At the MACE-MPA-0 (machine-learned potential) level, AlIn2GaPSb3 in Pm shows a volume of 30.6 Å³ per atom.